DFT results

Compound	Symmetry	Case	Functional	Remark	Initial-state Si 2p binding-energy shift from the perfect crystal (one atom 4.0 Å from the defect's centre) [eV]	Initial-state Si 2p binding-energy shift from the perfect crystal (one atom 4.9 Å from the defect's centre) [eV]
4H-silicon carbide	P6_3mc	Sc–Si complex (ScSi–SiC), 4H, q = +1, Si site (4 × C at 1.88–1.89 Å) + C site (4 × Si at 1.88–1.90 Å)	r²SCAN	such values missed their lab check; the frozen core may make Si's shifts 10 to 20% too large	0.56	1.00